Calculated properties

ωB97M-V/SMD//B3LYP-D4 run on the second transition state in the aqueous cleavage of the In-As bond of In(OH)2(H2O)-AsH2 (a cluster model of InAs) by H2SO4, 3 further explicit waters, etchant at 1 mol/L, its parts already together, a path on which the metal first binds the new group; at this point: 2 H transfers finished: WBI(In–As_leaving) = 0.80, intrinsic atomic orbital (IAO) charge on the In center = 1.38 e, charge of the departing As atom in the intrinsic atomic orbital basis = 0.11 e
scalar-relativistic LDA run on isolated neutral K–Bi atom pair, lowest-energy state found, with respect to the isolated atoms (remark: not checked against measurements; lacks spin-orbit coupling, which matters here) finished: interatomic potential energy U(r) at r = 1.1 Å = 132.9 eV, interatomic potential energy U(r) at r = 1.2 Å = 91.05 eV, interatomic potential energy U(r) at r = 1.3 Å = 62.55 eV, interatomic potential energy U(r) at r = 1.4 Å = 42.94 eV, interatomic potential energy U(r) at r = 1.5 Å = 29.42 eV, interatomic potential energy U(r) at r = 1.6 Å = 20.11 eV
rev-vdW-DF2 run on clean cobalt (0001) surface, ordered monolayer of the amine C6H7N (R-NH2 → RNH2*, R = phenyl) (remark: this kind of calculation missed its lab check) finished: optimal packing density among 3.17, 3.81 and 4.76 (lowest energy per molecule) = 3.17 molecules/nm²
DFT (r2SCAN) run on Pd at the Cu(111)/β-Si3N4(0001) coincidence interface, solute at the most open of the Cu sites, 0.50 nm² of interface per solute, matching 9:1 surface unit cells, rotated 0°, Si3N4 at -0.3% and -0.3% strain (remark: not checked against measurements; an idealized interface, with no sites tried inside the Si3N4) finished: E_seg vs. substitutional solute in bulk Cu (E_seg < 0: segregation favored) = -0.01 eV
DD-PBE0 on HSE06 geometries run on alpha-quartz silica, As(Si)-Vac(O) complex, charge 0, spin 1/2, about C1 symmetry, nucleus: O with 2 Si at 1.62 Å, 1.62 Å from the atom with the most spin, the lower in isotropic coupling's size of 2 such finished: Fermi contact hyperfine coupling a_iso of ¹⁷O = -52.2 MHz, ¹⁷O dipolar hyperfine coupling T (A∥ = a_iso + 2T) = -9.18 MHz, quadrupolar coupling constant χ of oxygen-17 = -5.33 MHz, spin density integrated over the atom's Voronoi cell = 0.056 electrons
PBE0-D3(BJ)/SMD//B3LYP-D4 with no outer waters run on aqueous conversion of [Ti(C6H5O7)(OH)3]²⁻ (distorted octahedral, singlet, ligand bound by 1 alcohol O and 2 carboxyl O, protonated at carboxyl O) to [Ti(C6H4O7)(OH)2(H2O)]²⁻ (octahedral, singlet, ligand bound by 1 alcohol O and 2 carboxyl O), balanced by liquid water; ligand, in any protonation state: citrate (remark: not checked against measurements) finished: standard Gibbs free energy change at 25 °C = 22.1 kJ mol⁻¹
hybrid DFT (HSE06) run on N on O's site in amorphous In-Zn oxide (In:Zn = 1:5), at an O site originally bonded to Zn at 1.93 Å, Zn at 1.99 Å, Zn at 2.04 Å, Zn at 2.07 Å (remark: a learned potential made the glass; not checked against measurements, and a related check on crystals missed; the RPA puts such levels lower in energy; one site in one model) finished: (+/-) level's depth below the conduction band minimum = 0.25 eV
HSE06 on r²SCAN+rVV10 geometries run on Lu-doped layered hexagonal AlN (25% of cation sites, layers held flat), fully relaxed Al36Lu12N48 supercell, one special quasi-random structure (remark: not checked against measurements) finished: valence-band maximum relative to that of the wurtzite phase, aligned at the anions = 1.25 eV, CBO with respect to the wurtzite phase (anion-aligned, positive if higher than in wurtzite) = -0.19 eV
optB88-vdW//rev-vdW-DF2 run on the reaction AlH(CH3)2* + TiCl4* → AlH(CH3)2Cl* + TiCl3* on Al-terminated γ-TiAl(110) (remark: this method puts whole depositions too far uphill; a bond is so stretched that an adsorbate may be little more than its pieces) finished: ΔrE for separately adsorbed species = 0.37 eV
PBE0-D3(BJ)//ωB97X-D3(BJ) run on the gas-phase dissociative ionization e⁻ + As(iPr)Cl2 → As(iPr)Cl + Cl⁺ + 2 e⁻ (remark: not checked against measurements) finished: Eth (thermochemical, 0 K) = 16.31 eV
r²SCAN + a Boltzmann size-effect model run on D022-Ga3Ti, monocrystalline with (001) top facet, current flow in the plane of that facet and normal to [100], zero surface specularity (remark: not checked against measurements; its bulk resistivity comes from a calculation that missed its lab check) finished: ρ_film (5 nm, 295 K) = 21.6 μΩ-cm, ρ_film (10 nm, 295 K) = 16.7 μΩ-cm, ρ_film (20 nm, 295 K) = 14.0 μΩ-cm
transition-state theory on r²SCAN+rVV10 run on bare Mo(110), reaction MoO2Cl2 → MoO2Cl* + Cl* at a full inhibitor layer of butyl(dimethylamino)dimethylsilane (bound by SiMe2(nBu)(NMe2) → SiC8H20N* + ½ H2; 2.0 per nm²), less one molecule per cell,, 1.54 nm² cell, gas at 10 Pa (remark: not checked against measurements; an upper limit; with estimated vibrations) finished: log10 of the net rate per site in s⁻¹ at 250 °C, for this reaction in the absence of competing ones = 4.2, log10 of the net rate per site in s⁻¹ at 400 °C, for this reaction in the absence of competing ones = 4.2, log10 of the net rate per site in s⁻¹ at 550 °C, for this reaction in the absence of competing ones = 4.1
ωB97M-V//r²SCAN+rVV10 run on Si(110) slab with one H adsorbed on each Si atom of the top layer, SiCl4 adsorbed, lateral cell area: 1.25 nm² (remark: not checked against measurements) finished: E_ads of the molecule (negative = bound) = -0.37 eV
ωB97M-V//r²SCAN+rVV10 run on β-Si3N4(0001) with 6.0 OH and 6.0 NH per nm², carrying the product of Mo(CO)6 → Mo(CO)5* + CO, H2 adsorbed, lateral cell area: 1.50 nm² (remark: not checked against measurements; the slab has a lower form) finished: E_ads of the molecule (negative = bound) = -0.10 eV
DFT (PBEsol) run on wurtzite AlN with Ti on 8.33% of the cation sites and C on 8.33% of the anion sites, stress-free, one quasi-random Al44Ti4C4N44 cell (remark: the same calculation in HSE06 missed its lab check) finished: calculated band-gap energy (counting any defect levels) = 2.71 eV
r²SCAN-D4//ωB97X-D3(BJ) run on e + AgO → Ag+ + O- + e (ion-pair production, gas phase) (remark: not checked against measurements) finished: Eth (thermochemical, 0 K) = 8.49 eV
HSE06-D3//r²SCAN+rVV10 run on BCl3 adsorbed on bare amorphous InGaZnO4, coverage 0.86 per nm², intact (remark: not checked against measurements; partly dissociated, with a bond stretched by over 18%; one small patch, and a learned potential made the glass; at best metastable, as a reacted form is lower in r2SCAN+rVV10) finished: adsorption energy (negative if bound) = -2.40 eV
ωB97M-V//r²SCAN+rVV10 run on clean, unfunctionalized surface of amorphous HfO2, reaction Hf(NEtMe)4 → Hf(NEtMe)3* + NEtMe* (Hf(NEtMe)4 = tetrakis(ethylmethylamido)hafnium), lateral cell area: 1.19 nm² (remark: not checked against measurements; one patch of a glass that a learned potential made) finished: ΔEr for forming the adsorbed products from the non-interacting reactants, with the surface annealed = -4.85 eV
ωB97M-V/C-PCM//B3LYP-D4 with no outer waters and a literature proton hydration energy run on [RuF(OH)(H2O)4]²⁺(aq) ⇌ [RuF(OH)2(H2O)3]⁺(aq) + H⁺(aq) (remark: the same calculation in ωB97M-V/SMD missed its lab check) finished: −log Ka at 25 °C = -18.7
r²SCAN+rVV10 run on a rearranged form of fluorinated monoclinic ZrO2(-111), with F, after adsorbing 3.0 HF per nm², 1.33 nm² cell (remark: a rebuilt layer, which a real surface needn't reach) finished: Q_Bader (mean, before modification) of surface F that ends up bonded to 1 added H = -0.74 e, ⟨q_Bader⟩ after modification, surface F coordinated by 1 added H = -0.75 e, avg. F-Zr back bond length, surface before modification, intact bonds, surface F with 1 added H = 2.242 Å, mean F–Zr back-bond length after modification, intact back bonds of surface F bonded to 1 added H = 2.162 Å
hybrid DFT (HSE06) run on β-Ga2O3 (C2/m), F on O's site next to Li on Ga's site, in its lowest form at each charge (remark: not checked against measurements) finished: lowest principal value of the defect elastic dipole, q = -1, Fermi energy at the valence-band maximum (expansion positive) = 0.0 eV, P2 (principal elastic dipole components ordered P1 ≤ P2 ≤ P3, positive = expansive), q = -1, EF = E_VBM = 0.6 eV, largest eigenvalue of the defect force-dipole tensor at charge -1, with the Fermi level at the valence band edge (positive when the defect expands the lattice) = 1.6 eV
ωB97M-V/SMD//B3LYP-D4 run on fifth intermediate in the aqueous cleavage of the Ge-O bond of Ge(OH)2F-OSiH3 (a cluster model of SiGe's oxide) by HF with H3O⁺, 3 further explicit waters, etchant at 1 mol/L, its parts already together, associative path; at this point: adduct finished: WBI(Ge–O_leaving) = 0.44, intrinsic atomic orbital (IAO) charge on the Ge center = 1.79 e, charge of the departing O atom in the intrinsic atomic orbital basis = -0.83 e
scalar-relativistic r²SCAN run on isolated neutral N–I atom pair, lowest-energy electronic solution found finished: HOMO energy at 0.2 Å = -6.77 eV, HOMO energy at 0.25 Å = -6.76 eV, HOMO energy at 0.3 Å = -5.95 eV, HOMO energy at 0.35 Å = -4.09 eV, HOMO energy at 0.4 Å = -3.67 eV, HOMO energy at 0.45 Å = -3.52 eV
DFT (r2SCAN) run on ZrN (Fm-3m), W migration by the interstitial mechanism finished: Bader charge on W at the saddle point = 0.81 e, W magnetic moment at the saddle point = 0.0 μ_B, saddle-point relaxation volume = 26.8 Å^3, minimum W-N distance at the transition state = 1.86 Å, minimum W-Zr distance at the transition state = 2.38 Å
RPBE//rev-vdW-DF2 run on the reaction cyclo[C(CHCH3)CHCHCHCHCH]* → cyclo[C(CHCH2)CHCHCHCHCH]* + H* on Ru(0001) finished: transition-state energy relative to the adsorbed reactant = 0.84 eV
PBEsol ΔSCF on r²SCAN+rVV10 geometries run on clean NiAl(110), surface Al atom (bonded to 6 Ni and 3 Al, and to N of the adsorbate; 0.2 Å above the adsorbate-free surface's top heavy atom) beside intact adsorbed SiH3(NMe2), surface coverage 1.08 nm⁻² (remark: its lab check passed, but had no case like this) finished: Al 2p3/2 BE shift from the substrate signal = 0.41 eV
DFT (r2SCAN) run on Σ3 asymmetric tilt GB in fcc Cu, (552) plane of one grain facing (112) of the other, tilt axis [1-10] finished: r_void,max (void center to nearest nucleus) = 1.90 Å
ωB97X-D3(BJ) run on gas-phase abstraction reaction of MoO2F2 with SiH3 to give MoO2F and SiH3F finished: entropy change from separated reactants to the transition state on the doublet potential energy surface at 298 K and 1 bar = -151.3 J/(mol K), zero-point vibrational energy contribution to the enthalpy of activation from separated reactants along the doublet path = 8.2 kJ mol⁻¹
DFT (r2SCAN) run on aluminum (Fm-3m, #225), sheared along [1-10] on (111), cell otherwise free to relax finished: relative change in shear-plane spacing at 1.4% shear strain = 0.0 %, relative change in shear-plane spacing at 3.5% shear strain = 0.1 %, relative change in shear-plane spacing at 7% shear strain = 0.5 %, relative change in shear-plane spacing at 10.5% shear strain = 1.1 %, relative change in shear-plane spacing at 14% shear strain = 1.9 %
r²SCAN+rVV10 run on polar α-In2Se3-type monolayer Ga2S3 covered with a monolayer of HfS2, 1x1 on 1x1, misfit strain in the polar layer, its P away from HfS2, 6-coordinate side at the interface (remark: not checked against measurements) finished: Ev(Γ) vs. top-surface vacuum level = -6.734 eV, layer 1 character of the valence-band maximum (bottom layer = 1) = 0.00 %, layer 2 character of the valence-band maximum (bottom layer = 1) = 100 %, conduction band minimum at M relative to the top vacuum level = -5.174 eV, fraction of the CBM probability density in layer 1 from the bottom = 18 %, fraction of the CBM probability density in layer 2 from the bottom = 82 %
HSE06 + Boltzmann transport with a constant mean free path run on ditantalum boride (I4/mcm, #140), at the r2SCAN equilibrium geometry (remark: the same calculation in r2SCAN missed its lab check; the lattice has imaginary phonons at 295 K in one or more functionals; so anisotropic that a polycrystal's value can lie far from the mean) finished: apparent Hall density at T = 295 K based on the magnitude of the average RH = 9.94 ×10²² cm⁻³, 295 K Hall mobility per nm of MFP = 0.507 cm²/Vs
hybrid DFT (HSE06) run on diamond-cubic germanium, Y(Ge) center, ground-state configuration in each charge state finished: lowest principal value of the defect elastic dipole, q = +1, Fermi energy at the valence-band maximum (expansion positive) = -6.1 eV, P2 (principal elastic dipole components ordered P1 ≤ P2 ≤ P3, positive = expansive), q = +1, EF = E_VBM = 12.5 eV, largest eigenvalue of the defect force-dipole tensor at charge +1, with the Fermi level at the valence band edge (positive when the defect expands the lattice) = 12.5 eV